## CaCu3Ge4O12 (space group Im-3)
optB86b-vdW+U+SOC results
net moment: 0.15 μB per atom